Simulation summary

formula	symmetry	method	magnetic moment [μB/atom]
RuSi (ruthenium monosilicide)	F-43m, no. 216	HSE06+D3	0.00
CO2B2F6	P-1, no. 2	r2SCAN+rVV10	0.00